Relaxed structures from a DFT study of the reaction ZrCl4 → ZrCl3* + Cl* (dissociative adsorption) on bare amorphous InGaZnO4

They can include metastable forms, forms that only their symmetry keeps from distorting, and reference structures, such as a clean host or a free molecule. Many lattices were held, and may come from another functional. Learned potentials proposed many of the starting structures, and made any amorphous part.

A slab (4 Cl, 12 Ga, 6 H, 12 In, 51 O, 12 Zn and 1 Zr atoms), relaxed in r2SCAN+rVV10 with the first 49 atoms held:
98
Lattice="10.829 0 0 0.3179 10.7511 0 0 0 27.5" pbc="T T F"
H 6.159 1.301 6.038
H 9.985 6.903 6
O 6.706 1.677 6.732
H 1.831 8.44 6.737
O 10.09 6.826 6.95
O 8.868 9.608 7.05
H 6.772 5.285 7.134
O 2.513 8.651 7.381
H 3.297 10.146 7.561
Zn 3.717 7.121 7.902
Zn 6.086 3.032 8.03
O 6.423 4.947 7.963
O 2.601 5.678 8.016
In 7.698 0.346 8.124
Zn 0.766 6.134 8.088
Ga 9.493 8.29 8.071
O 3.888 10.652 8.162
O 5.386 7.717 8.442
O 4.489 2.702 9.114
O 0.259 7.92 9.051
O 1.716 3.176 9.243
Zn 1.709 9.127 9.236
Ga 4.83 9.322 9.173
O 7.258 2.042 9.269
In 2.622 1.39 9.402
H 9.552 5.044 9.396
O 10.501 5.272 9.447
O 6.345 10.305 9.376
O 8.415 7.617 9.45
In 3.377 4.463 9.578
In 6.727 6.307 9.645
O 9.246 10.389 9.787
O 0.994 0.127 9.881
O 3.435 8.629 10.243
In 5.629 1.426 10.6
O 8.09 4.944 10.619
O 4.987 5.459 10.582
Ga 10.218 0.599 10.681
O 9.913 2.411 10.734
Zn 8.079 2.971 10.749
In 10.23 7.105 10.838
In 7.68 9.351 10.783
In 0.573 3.853 10.89
O 3.678 0.929 11.12
O 2.184 5.177 11.183
Zn 4.381 7.154 11.381
O 6.287 7.765 11.385
O 6.467 2.804 11.964
Zn 2.419 8.977 11.968
O 6.553 0.064 12.004
O 0.613 8.385 12.034
O 10.423 5.478 12.21
O 8.842 8.275 12.152
O 1.49 2.451 12.335
Zn 5.733 4.577 12.273
O 9.956 0.269 12.539
Ga 8.699 4.924 12.48
Ga 2.919 1.283 12.812
O 3.261 7.341 12.934
Ga 7.169 7.533 13.114
Ga 10.195 9.219 13.138
In 2.428 5.419 13.208
O 7.178 5.676 13.181
O 2.921 10.249 13.291
O 8.995 3.323 13.438
In 10.642 2.023 13.572
O 4.306 4.61 13.574
In 6.406 1.215 13.653
O 4.342 1.729 13.933
O 5.849 8.418 14.234
Zn 3.95 8.541 14.343
O 8.464 7.949 14.527
O 1.425 1.549 14.824
O 1.346 4.673 14.819
O 6.556 2.934 14.889
Ga 4.734 3.358 14.853
O 10.762 9.639 14.885
Zn 1.934 10.448 15.024
Ga 8.267 3.406 15.245
O 7.546 10.705 15.171
Ga 7.089 8.96 15.51
O 8.981 5.112 15.565
Zn 9.072 0.059 15.704
O 9.519 2.015 15.697
O 2.625 8.809 15.719
Ga 10.819 5.14 15.942
Zn 0.927 8.164 15.934
Ga 8.694 6.921 16.078
In 2.063 2.941 16.213
O 3.926 3.542 16.435
O 10.563 6.887 16.499
O 7.457 7.904 16.961
O 0.323 3.788 17.18
Cl 7.793 3.339 17.757
Cl 1.516 1.074 17.895
Zr 10.018 2.27 17.867
Cl 9.561 10.573 17.987
Cl 10.051 2.605 20.189

A slab (4 Cl, 12 Ga, 6 H, 12 In, 51 O, 12 Zn and 1 Zr atoms), relaxed in r2SCAN+rVV10 with the first 49 atoms held:
98
Lattice="10.829 0 0 0.3179 10.7511 0 0 0 27.5" pbc="T T F"
H 6.159 1.301 6.038
H 9.985 6.903 6
O 6.706 1.677 6.732
H 1.831 8.44 6.737
O 10.09 6.826 6.95
O 8.868 9.608 7.05
H 6.772 5.285 7.134
O 2.513 8.651 7.381
H 3.297 10.146 7.561
Zn 3.717 7.121 7.902
Zn 6.086 3.032 8.03
O 6.423 4.947 7.963
O 2.601 5.678 8.016
In 7.698 0.346 8.124
Zn 0.766 6.134 8.088
Ga 9.493 8.29 8.071
O 3.888 10.652 8.162
O 5.386 7.717 8.442
O 4.489 2.702 9.114
O 0.259 7.92 9.051
O 1.716 3.176 9.243
Zn 1.709 9.127 9.236
Ga 4.83 9.322 9.173
O 7.258 2.042 9.269
In 2.622 1.39 9.402
H 9.552 5.044 9.396
O 10.501 5.272 9.447
O 6.345 10.305 9.376
O 8.415 7.617 9.45
In 3.377 4.463 9.578
In 6.727 6.307 9.645
O 9.246 10.389 9.787
O 0.994 0.127 9.881
O 3.435 8.629 10.243
In 5.629 1.426 10.6
O 8.09 4.944 10.619
O 4.987 5.459 10.582
Ga 10.218 0.599 10.681
O 9.913 2.411 10.734
Zn 8.079 2.971 10.749
In 10.23 7.105 10.838
In 7.68 9.351 10.783
In 0.573 3.853 10.89
O 3.678 0.929 11.12
O 2.184 5.177 11.183
Zn 4.381 7.154 11.381
O 6.287 7.765 11.385
O 6.467 2.804 11.964
Zn 2.419 8.977 11.968
O 6.529 0.062 12.009
O 0.611 8.389 12.001
Zn 5.731 4.565 12.226
O 10.435 5.437 12.201
O 8.829 8.262 12.173
O 9.945 0.272 12.506
O 1.511 2.519 12.518
Ga 8.722 4.918 12.595
Ga 2.943 1.299 12.771
O 3.249 7.39 12.927
O 7.119 5.635 13.144
Ga 7.063 7.495 13.148
Ga 10.178 9.224 13.078
In 2.429 5.467 13.183
O 2.667 10.378 13.288
O 8.896 3.181 13.413
In 10.584 2.005 13.536
O 4.289 4.622 13.512
In 6.4 1.246 13.65
O 4.288 1.741 13.958
O 5.678 8.392 14.266
Zn 3.794 8.474 14.498
O 8.247 7.845 14.576
Ga 4.729 3.412 14.814
O 10.584 9.668 14.824
O 6.511 2.957 14.866
O 1.451 4.819 14.856
O 9.14 5.199 14.994
Zn 1.72 10.508 15
O 7.409 10.689 15.166
O 0.831 1.582 15.325
Ga 8.161 3.604 15.252
Ga 6.953 8.934 15.522
Zn 8.883 0.024 15.735
O 2.388 8.856 15.717
Ga 10.793 5.27 15.812
O 9.045 2.071 16
Zn 0.631 8.317 16.096
In 2.076 3.104 16.162
Ga 8.46 6.795 16.173
O 3.949 3.609 16.405
O 10.368 6.89 16.569
O 0.237 3.874 17.035
O 7.434 8.075 17.034
Cl 7.459 4.877 17.203
Zr 10.29 2.12 17.55
Cl 10.248 10.26 17.747
Cl 1.835 1.521 18.227
Cl 9.093 2.555 19.501

A slab (4 Cl, 12 Ga, 6 H, 12 In, 51 O, 12 Zn and 1 Zr atoms), relaxed in r2SCAN+rVV10 with the first 49 atoms held:
98
Lattice="10.829 0 0 0.3179 10.7511 0 0 0 27.5" pbc="T T F"
H 6.159 1.301 6.038
H 9.985 6.903 6
O 6.706 1.677 6.732
H 1.831 8.44 6.737
O 10.09 6.826 6.95
O 8.868 9.608 7.05
H 6.772 5.285 7.134
O 2.513 8.651 7.381
H 3.297 10.146 7.561
Zn 3.717 7.121 7.902
Zn 6.086 3.032 8.03
O 6.423 4.947 7.963
O 2.601 5.678 8.016
In 7.698 0.346 8.124
Zn 0.766 6.134 8.088
Ga 9.493 8.29 8.071
O 3.888 10.652 8.162
O 5.386 7.717 8.442
O 4.489 2.702 9.114
O 0.259 7.92 9.051
O 1.716 3.176 9.243
Zn 1.709 9.127 9.236
Ga 4.83 9.322 9.173
O 7.258 2.042 9.269
In 2.622 1.39 9.402
H 9.552 5.044 9.396
O 10.501 5.272 9.447
O 6.345 10.305 9.376
O 8.415 7.617 9.45
In 3.377 4.463 9.578
In 6.727 6.307 9.645
O 9.246 10.389 9.787
O 0.994 0.127 9.881
O 3.435 8.629 10.243
In 5.629 1.426 10.6
O 8.09 4.944 10.619
O 4.987 5.459 10.582
Ga 10.218 0.599 10.681
O 9.913 2.411 10.734
Zn 8.079 2.971 10.749
In 10.23 7.105 10.838
In 7.68 9.351 10.783
In 0.573 3.853 10.89
O 3.678 0.929 11.12
O 2.184 5.177 11.183
Zn 4.381 7.154 11.381
O 6.287 7.765 11.385
O 6.467 2.804 11.964
Zn 2.419 8.977 11.968
O 6.553 0.065 12.004
O 0.613 8.387 12.031
O 10.423 5.48 12.211
O 8.842 8.277 12.155
O 1.49 2.449 12.33
Zn 5.732 4.576 12.273
O 9.955 0.27 12.538
Ga 8.699 4.925 12.479
Ga 2.918 1.284 12.813
O 3.262 7.344 12.934
Ga 7.166 7.532 13.115
Ga 10.197 9.221 13.134
In 2.431 5.421 13.208
O 7.177 5.675 13.18
O 2.922 10.249 13.293
O 8.997 3.325 13.435
In 10.643 2.021 13.57
O 4.307 4.608 13.575
In 6.406 1.211 13.655
O 4.344 1.729 13.933
O 5.846 8.419 14.234
Zn 3.946 8.555 14.342
O 8.459 7.945 14.526
O 1.432 1.552 14.818
O 1.349 4.675 14.82
O 6.559 2.932 14.889
Ga 4.738 3.358 14.855
O 10.76 9.639 14.883
Zn 1.934 10.453 15.03
Ga 8.271 3.401 15.242
O 7.545 10.701 15.171
Ga 7.088 8.955 15.511
O 8.981 5.106 15.569
Zn 9.071 0.059 15.702
O 9.525 2.012 15.692
O 2.62 8.811 15.72
Ga 10.82 5.139 15.942
Zn 0.92 8.165 15.928
Ga 8.692 6.916 16.076
In 2.067 2.944 16.207
O 3.93 3.544 16.436
O 10.562 6.886 16.499
O 7.457 7.899 16.962
O 0.324 3.785 17.177
Cl 7.795 3.331 17.763
Cl 1.52 1.069 17.881
Zr 10.021 2.269 17.868
Cl 9.565 10.573 17.985
Cl 10.069 2.593 20.191

A slab (4 Cl, 12 Ga, 6 H, 12 In, 51 O, 12 Zn and 1 Zr atoms), relaxed in r2SCAN+rVV10 with the first 49 atoms held:
98
Lattice="10.829 0 0 0.3179 10.7511 0 0 0 27.5" pbc="T T F"
H 6.159 1.301 6.038
H 9.985 6.903 6
O 6.706 1.677 6.732
H 1.832 8.44 6.737
O 10.09 6.826 6.95
O 8.868 9.608 7.05
H 6.772 5.285 7.134
O 2.513 8.651 7.381
H 3.297 10.146 7.561
Zn 3.717 7.121 7.902
Zn 6.086 3.032 8.03
O 6.423 4.947 7.963
O 2.601 5.678 8.016
In 7.698 0.346 8.124
Zn 0.766 6.134 8.088
Ga 9.493 8.29 8.071
O 3.888 10.652 8.162
O 5.386 7.717 8.442
O 4.489 2.702 9.114
O 0.259 7.92 9.051
O 1.716 3.176 9.243
Zn 1.709 9.127 9.236
Ga 4.83 9.322 9.173
O 7.258 2.042 9.269
In 2.622 1.39 9.402
H 9.552 5.044 9.396
O 10.501 5.272 9.447
O 8.415 7.617 9.45
O 6.345 10.305 9.376
In 3.377 4.463 9.578
In 6.727 6.307 9.645
O 9.246 10.39 9.787
O 0.994 0.127 9.881
O 3.435 8.628 10.243
In 5.629 1.426 10.6
O 8.09 4.944 10.619
O 4.987 5.459 10.582
Ga 10.218 0.599 10.681
O 9.913 2.411 10.734
Zn 8.079 2.971 10.749
In 10.23 7.105 10.838
In 7.68 9.351 10.783
In 0.573 3.853 10.89
O 3.678 0.929 11.12
O 2.184 5.177 11.183
Zn 4.381 7.154 11.381
O 6.286 7.765 11.385
O 6.467 2.804 11.964
Zn 2.419 8.978 11.968
O 6.554 0.065 12.004
O 0.613 8.385 12.035
O 10.423 5.48 12.21
O 8.841 8.275 12.152
O 1.488 2.448 12.328
Zn 5.733 4.577 12.273
O 9.953 0.268 12.538
Ga 8.699 4.927 12.477
Ga 2.917 1.284 12.813
O 3.264 7.345 12.935
Ga 7.168 7.535 13.115
Ga 10.194 9.219 13.138
In 2.431 5.424 13.207
O 7.178 5.677 13.181
O 2.925 10.248 13.293
O 8.994 3.324 13.433
In 10.64 2.021 13.568
O 4.306 4.609 13.574
In 6.404 1.213 13.654
O 4.343 1.729 13.934
O 5.85 8.423 14.234
Zn 3.95 8.558 14.34
O 8.465 7.948 14.528
O 1.434 1.552 14.811
O 1.345 4.675 14.815
O 6.556 2.933 14.891
Ga 4.735 3.359 14.854
O 10.762 9.642 14.885
Zn 1.931 10.452 15.028
Ga 8.269 3.404 15.239
O 7.548 10.706 15.17
Ga 7.092 8.961 15.511
O 8.979 5.11 15.566
Zn 9.075 0.063 15.704
O 9.524 2.017 15.691
O 2.622 8.811 15.718
Ga 10.818 5.141 15.939
Zn 0.924 8.163 15.929
Ga 8.69 6.918 16.08
In 2.062 2.945 16.203
O 3.926 3.541 16.435
O 10.561 6.887 16.497
O 7.458 7.905 16.963
O 0.324 3.789 17.176
Cl 7.792 3.334 17.763
Cl 1.513 1.068 17.875
Zr 10.017 2.276 17.87
Cl 9.552 10.584 17.99
Cl 10.081 2.605 20.191

A slab (4 Cl, 12 Ga, 6 H, 12 In, 51 O, 12 Zn and 1 Zr atoms), relaxed in r2SCAN+rVV10 with the first 49 atoms held:
98
Lattice="10.829 0 0 0.3179 10.7511 0 0 0 27.5" pbc="T T F"
H 6.159 1.301 6.038
H 9.985 6.903 6
O 6.706 1.677 6.732
H 1.831 8.44 6.737
O 10.09 6.826 6.95
O 8.868 9.608 7.05
H 6.772 5.285 7.134
O 2.513 8.651 7.381
H 3.297 10.146 7.561
Zn 3.717 7.121 7.902
Zn 6.086 3.032 8.03
O 6.423 4.947 7.963
O 2.601 5.678 8.016
In 7.698 0.346 8.124
Zn 0.766 6.134 8.088
Ga 9.493 8.29 8.071
O 3.888 10.652 8.162
O 5.386 7.717 8.442
O 4.489 2.702 9.114
O 0.259 7.92 9.051
O 1.716 3.176 9.243
Zn 1.709 9.127 9.236
Ga 4.83 9.322 9.173
O 7.258 2.042 9.269
In 2.622 1.39 9.402
H 9.552 5.044 9.396
O 10.501 5.272 9.447
O 6.345 10.305 9.376
O 8.415 7.617 9.45
In 3.377 4.463 9.578
In 6.727 6.307 9.645
O 9.246 10.389 9.787
O 0.994 0.127 9.881
O 3.435 8.629 10.243
In 5.629 1.426 10.6
O 8.09 4.944 10.619
O 4.987 5.459 10.582
Ga 10.218 0.599 10.681
O 9.913 2.411 10.734
Zn 8.079 2.971 10.749
In 10.23 7.105 10.838
In 7.68 9.351 10.783
In 0.573 3.853 10.89
O 3.678 0.929 11.12
O 2.184 5.177 11.183
Zn 4.381 7.154 11.381
O 6.287 7.765 11.385
O 6.467 2.804 11.964
Zn 2.419 8.977 11.968
O 6.555 0.065 12.004
O 0.612 8.383 12.041
O 10.424 5.479 12.209
O 8.841 8.273 12.15
O 1.489 2.446 12.328
Zn 5.736 4.578 12.271
O 9.953 0.264 12.539
Ga 8.701 4.924 12.478
Ga 2.92 1.284 12.815
O 3.264 7.343 12.935
Ga 7.172 7.534 13.112
Ga 10.191 9.214 13.146
In 2.433 5.421 13.207
O 7.181 5.677 13.182
O 2.929 10.246 13.293
O 8.998 3.323 13.435
In 10.642 2.016 13.568
O 4.31 4.61 13.573
In 6.41 1.215 13.654
O 4.347 1.729 13.935
O 5.855 8.42 14.231
Zn 3.953 8.554 14.338
O 8.475 7.955 14.523
O 1.437 1.551 14.812
O 1.351 4.676 14.816
O 6.562 2.935 14.892
Ga 4.74 3.36 14.853
O 10.765 9.644 14.892
Zn 1.936 10.45 15.028
Ga 8.275 3.407 15.241
O 7.55 10.708 15.172
Ga 7.095 8.962 15.506
O 8.986 5.113 15.565
Zn 9.075 0.064 15.714
O 9.527 2.017 15.696
O 2.63 8.812 15.72
Ga 10.825 5.142 15.94
Zn 0.933 8.165 15.934
Ga 8.7 6.923 16.074
In 2.067 2.942 16.204
O 3.929 3.544 16.433
O 10.569 6.888 16.499
O 7.463 7.906 16.956
O 0.33 3.791 17.177
Cl 7.799 3.344 17.765
Cl 1.519 1.071 17.878
Zr 10.022 2.28 17.873
Cl 9.557 10.588 18
Cl 10.084 2.616 20.193

A slab (4 Cl, 12 Ga, 6 H, 12 In, 51 O, 12 Zn and 1 Zr atoms), relaxed in r2SCAN+rVV10 with the first 49 atoms held:
98
Lattice="10.829 0 0 0.3179 10.7511 0 0 0 27.5" pbc="T T F"
H 6.159 1.301 6.038
H 9.985 6.903 6
O 6.706 1.677 6.732
H 1.831 8.44 6.737
O 10.09 6.826 6.95
O 8.868 9.608 7.05
H 6.772 5.285 7.134
O 2.513 8.651 7.381
H 3.297 10.146 7.561
Zn 3.717 7.121 7.902
Zn 6.086 3.032 8.03
O 6.423 4.947 7.963
O 2.601 5.678 8.016
In 7.698 0.346 8.124
Zn 0.766 6.134 8.088
Ga 9.493 8.29 8.071
O 3.888 10.652 8.162
O 5.386 7.717 8.442
O 4.489 2.702 9.114
O 0.259 7.92 9.051
O 1.716 3.176 9.243
Zn 1.709 9.127 9.236
Ga 4.83 9.322 9.173
O 7.258 2.042 9.269
In 2.622 1.39 9.402
H 9.552 5.044 9.396
O 10.501 5.272 9.447
O 6.345 10.305 9.376
O 8.415 7.617 9.45
In 3.377 4.463 9.578
In 6.727 6.307 9.645
O 9.246 10.389 9.787
O 0.994 0.127 9.881
O 3.435 8.629 10.243
In 5.629 1.426 10.6
O 8.09 4.944 10.619
O 4.987 5.459 10.582
Ga 10.218 0.599 10.681
O 9.913 2.411 10.734
Zn 8.079 2.971 10.749
In 10.23 7.105 10.838
In 7.68 9.351 10.783
In 0.573 3.853 10.89
O 3.678 0.929 11.12
O 2.184 5.177 11.183
Zn 4.381 7.154 11.381
O 6.287 7.765 11.385
O 6.467 2.804 11.964
Zn 2.419 8.977 11.968
O 0.577 8.468 11.894
O 6.556 0.079 11.988
O 10.436 5.544 12.202
Zn 5.714 4.574 12.31
O 1.56 2.626 12.435
Ga 8.706 4.976 12.435
O 8.786 8.316 12.371
O 10.018 0.389 12.565
Ga 2.875 1.314 12.776
O 3.122 7.222 12.91
Ga 10.268 9.355 13.022
In 2.195 5.275 13.216
O 7.192 5.686 13.204
Ga 7.181 7.541 13.171
O 2.601 10.381 13.197
O 8.983 3.378 13.295
In 6.337 1.273 13.613
O 4.302 1.866 13.82
In 10.807 2.32 13.806
O 4.326 4.866 13.75
O 5.68 8.267 14.029
Zn 4.369 6.925 14.392
O 0.938 4.435 14.604
O 10.63 9.543 14.85
O 6.486 2.957 14.92
Ga 4.639 3.384 14.912
Zn 1.808 10.417 14.914
Ga 8.249 3.337 15.049
O 7.437 10.646 15.008
O 1.453 1.533 15.086
O 7.993 7.834 15.064
Zn 8.969 0.131 15.277
O 9.401 1.936 15.428
Ga 6.599 9.067 15.443
O 8.927 4.825 15.854
Zn 0.584 8.198 16.099
Ga 10.847 4.887 16.165
Ga 8.582 6.605 16.287
O 2.114 9.2 16.352
O 3.886 3.432 16.495
Cl 3.66 6.639 16.511
O 10.466 6.712 16.465
In 2.06 2.658 16.717
O 5.388 9.368 16.75
O 0.61 3.827 17.459
Zr 3.7 9.113 17.545
Cl 7.458 6.953 18.075
Cl 2.765 0.725 18.306
Cl 3.632 8.144 19.692

A slab (4 Cl, 12 Ga, 6 H, 12 In, 51 O, 12 Zn and 1 Zr atoms), relaxed in r2SCAN+rVV10 with the first 49 atoms held:
98
Lattice="10.829 0 0 0.3179 10.7511 0 0 0 27.5" pbc="T T F"
H 6.159 1.301 6.038
H 9.985 6.903 6
O 6.706 1.677 6.732
H 1.831 8.44 6.737
O 10.09 6.826 6.95
O 8.868 9.608 7.05
H 6.772 5.285 7.134
O 2.513 8.651 7.381
H 3.297 10.146 7.561
Zn 3.717 7.121 7.902
Zn 6.086 3.032 8.03
O 6.423 4.947 7.963
O 2.601 5.678 8.016
In 7.698 0.346 8.124
Zn 0.766 6.134 8.088
Ga 9.493 8.29 8.071
O 3.888 10.652 8.162
O 5.386 7.717 8.442
O 4.489 2.702 9.114
O 0.259 7.92 9.051
O 1.716 3.176 9.243
Zn 1.709 9.127 9.236
Ga 4.83 9.322 9.173
O 7.258 2.042 9.269
In 2.622 1.39 9.402
H 9.552 5.044 9.396
O 10.501 5.272 9.447
O 6.345 10.305 9.376
O 8.415 7.617 9.45
In 3.377 4.463 9.578
In 6.727 6.307 9.645
O 9.246 10.389 9.787
O 0.994 0.127 9.881
O 3.435 8.629 10.243
In 5.629 1.426 10.6
O 8.09 4.944 10.619
O 4.987 5.459 10.582
Ga 10.218 0.599 10.681
O 9.913 2.411 10.734
Zn 8.079 2.971 10.749
In 10.23 7.105 10.838
In 7.68 9.351 10.783
In 0.573 3.853 10.89
O 3.678 0.929 11.12
O 2.184 5.177 11.183
Zn 4.381 7.154 11.381
O 6.287 7.765 11.385
O 6.467 2.804 11.964
Zn 2.419 8.977 11.968
O 0.568 8.484 11.899
O 6.598 0.096 11.971
O 10.412 5.543 12.199
Zn 5.698 4.567 12.327
O 1.6 2.606 12.426
Ga 8.678 4.997 12.438
O 8.767 8.335 12.398
O 10.031 0.405 12.576
Ga 2.924 1.293 12.792
O 3.125 7.217 12.915
Ga 10.251 9.37 13.024
In 2.321 5.179 13.228
O 7.161 5.711 13.202
Ga 7.117 7.567 13.19
O 2.685 10.341 13.199
O 8.973 3.4 13.313
In 6.416 1.261 13.609
O 4.275 4.573 13.659
In 10.816 2.343 13.766
O 4.353 1.68 13.904
O 5.717 8.545 14.016
Zn 4.021 7.788 14.481
O 0.974 4.395 14.601
O 6.517 2.92 14.949
Ga 4.649 3.26 14.925
O 10.721 9.549 14.853
Zn 1.881 10.421 14.917
O 1.446 1.508 15.048
O 7.604 10.697 15.031
Ga 8.262 3.357 15.076
O 7.967 7.806 15.058
Zn 9.127 0.194 15.34
O 9.485 2.013 15.467
Ga 6.721 9.159 15.464
Zn 0.779 8.075 15.813
O 2.526 8.807 15.81
O 8.933 4.849 15.896
Ga 10.857 4.857 16.144
Ga 8.667 6.653 16.289
Cl 4.207 6.545 16.425
O 10.57 6.709 16.357
O 3.92 3.266 16.535
In 2.036 2.651 16.669
O 5.533 9.432 16.82
Zr 3.84 8.922 17.426
O 0.637 3.837 17.467
Cl 2.324 0.345 18.019
Cl 7.791 7.173 18.171
Cl 3.725 8.046 19.603

A slab (4 Cl, 12 Ga, 6 H, 12 In, 51 O, 12 Zn and 1 Zr atoms), relaxed in r2SCAN+rVV10 with the first 49 atoms held:
98
Lattice="10.829 0 0 0.3179 10.7511 0 0 0 27.5" pbc="T T F"
H 6.159 1.301 6.038
H 9.985 6.903 6
O 6.706 1.677 6.732
H 1.831 8.44 6.737
O 10.09 6.826 6.95
O 8.868 9.608 7.05
H 6.772 5.285 7.134
O 2.513 8.651 7.381
H 3.297 10.146 7.561
Zn 3.717 7.121 7.902
Zn 6.086 3.032 8.03
O 6.423 4.947 7.963
O 2.601 5.678 8.016
In 7.698 0.346 8.124
Zn 0.766 6.134 8.088
Ga 9.493 8.29 8.071
O 3.888 10.652 8.162
O 5.386 7.717 8.442
O 4.489 2.702 9.114
O 0.259 7.92 9.051
O 1.716 3.176 9.243
Zn 1.709 9.127 9.236
Ga 4.83 9.322 9.173
O 7.258 2.042 9.269
In 2.622 1.39 9.402
H 9.552 5.044 9.396
O 10.501 5.272 9.447
O 6.345 10.305 9.376
O 8.415 7.617 9.45
In 3.377 4.463 9.578
In 6.727 6.307 9.645
O 9.246 10.389 9.787
O 0.994 0.127 9.881
O 3.435 8.629 10.243
In 5.629 1.426 10.6
O 8.09 4.944 10.619
O 4.987 5.459 10.582
Ga 10.218 0.599 10.681
O 9.913 2.411 10.734
Zn 8.079 2.971 10.749
In 10.23 7.105 10.838
In 7.68 9.351 10.783
In 0.573 3.853 10.89
O 3.678 0.929 11.12
O 2.184 5.177 11.183
Zn 4.381 7.154 11.381
O 6.287 7.765 11.385
O 6.467 2.804 11.964
Zn 2.419 8.977 11.968
O 0.588 8.467 11.922
O 6.633 0.108 11.971
O 10.413 5.545 12.196
O 1.562 2.456 12.3
Zn 5.713 4.572 12.303
Ga 8.678 5.008 12.435
O 8.784 8.328 12.386
O 10.067 0.356 12.577
Ga 2.938 1.278 12.83
O 3.206 7.304 12.95
Ga 10.268 9.321 13.078
In 2.387 5.322 13.23
O 7.159 5.719 13.191
Ga 7.109 7.576 13.175
O 8.982 3.4 13.292
O 2.869 10.235 13.297
In 6.457 1.244 13.623
O 4.293 4.569 13.625
In 10.805 2.296 13.667
O 4.395 1.665 13.91
O 5.778 8.67 13.964
Zn 3.917 8.67 14.194
O 1.073 4.372 14.535
O 1.562 1.534 14.869
Ga 4.698 3.274 14.887
O 10.758 9.524 14.905
Zn 1.734 10.441 14.928
O 6.559 2.91 14.951
O 7.943 7.805 15
Ga 8.307 3.346 15.066
O 7.594 10.723 15.146
Zn 9.14 0.153 15.374
O 9.533 1.983 15.407
Ga 6.733 9.148 15.488
O 8.95 4.869 15.85
O 2.712 8.95 15.779
Ga 10.88 4.879 16.019
O 10.634 6.732 16.074
Zn 1.143 7.947 16.064
Ga 8.757 6.699 16.192
In 2.048 2.746 16.495
O 3.936 3.361 16.482
O 5.44 9.191 16.765
O 0.614 3.841 17.349
Zr 3.806 9.117 17.674
Cl 2.139 0.473 17.945
Cl 2.575 6.965 17.907
Cl 8.014 7.336 18.1
Cl 4.458 9.084 19.938

A slab (4 Cl, 12 Ga, 6 H, 12 In, 51 O, 12 Zn and 1 Zr atoms), relaxed in r2SCAN+rVV10 with the first 49 atoms held:
98
Lattice="10.829 0 0 0.3179 10.7511 0 0 0 27.5" pbc="T T F"
H 6.159 1.301 6.038
H 9.985 6.903 6
O 6.706 1.677 6.732
H 1.832 8.44 6.737
O 10.09 6.826 6.95
O 8.868 9.608 7.05
H 6.772 5.285 7.134
O 2.513 8.651 7.381
H 3.297 10.146 7.561
Zn 3.717 7.121 7.902
Zn 6.086 3.032 8.03
O 6.423 4.947 7.963
O 2.601 5.678 8.016
In 7.698 0.346 8.124
Zn 0.766 6.134 8.088
Ga 9.493 8.29 8.071
O 3.888 10.652 8.162
O 5.386 7.717 8.442
O 4.489 2.702 9.114
O 0.259 7.92 9.051
O 1.716 3.176 9.243
Zn 1.709 9.127 9.236
Ga 4.83 9.322 9.173
O 7.258 2.042 9.269
In 2.622 1.39 9.402
H 9.552 5.044 9.396
O 10.501 5.272 9.447
O 8.415 7.617 9.45
O 6.345 10.305 9.376
In 3.377 4.463 9.578
In 6.727 6.307 9.645
O 9.246 10.39 9.787
O 0.994 0.127 9.881
O 3.435 8.628 10.243
In 5.629 1.426 10.6
O 8.09 4.944 10.619
O 4.987 5.459 10.582
Ga 10.218 0.599 10.681
O 9.913 2.411 10.734
Zn 8.079 2.971 10.749
In 10.23 7.105 10.838
In 7.68 9.351 10.783
In 0.573 3.853 10.89
O 3.678 0.929 11.12
O 2.184 5.177 11.183
Zn 4.381 7.154 11.381
O 6.286 7.765 11.385
O 6.467 2.804 11.964
Zn 2.419 8.978 11.968
O 0.578 8.492 11.902
O 6.613 0.102 11.982
O 10.419 5.55 12.193
Zn 5.734 4.581 12.275
O 1.573 2.453 12.362
Ga 8.687 5.008 12.436
O 8.77 8.324 12.383
O 10.069 0.377 12.574
Ga 2.962 1.272 12.826
O 3.181 7.295 12.925
Ga 10.236 9.344 13.039
In 2.366 5.314 13.235
O 7.169 5.72 13.194
Ga 7.1 7.576 13.189
O 8.992 3.408 13.302
O 2.874 10.233 13.315
O 4.288 4.582 13.547
In 6.45 1.248 13.635
In 10.84 2.337 13.755
O 4.383 1.682 13.942
O 5.752 8.642 13.988
Zn 3.89 8.585 14.209
O 1.021 4.367 14.52
Ga 4.698 3.336 14.851
O 10.695 9.556 14.859
Zn 1.698 10.407 14.877
O 1.529 1.497 15.037
O 6.548 2.928 14.95
O 7.926 7.809 15.016
Ga 8.297 3.376 15.065
O 7.578 10.714 15.146
Zn 9.114 0.191 15.432
O 9.511 2.014 15.439
Ga 6.7 9.147 15.514
O 2.666 8.837 15.777
O 8.961 4.879 15.873
Ga 10.905 4.91 16.044
O 10.638 6.753 16.127
Ga 8.755 6.702 16.206
Zn 0.697 8.344 16.312
O 3.871 3.671 16.373
In 2.104 2.771 16.579
O 5.366 9.286 16.754
O 0.657 3.893 17.384
Zr 3.627 9.385 17.468
Cl 0.83 9.888 17.917
Cl 7.996 7.433 18.083
Cl 3.307 1.009 18.178
Cl 3.51 7.631 19.013
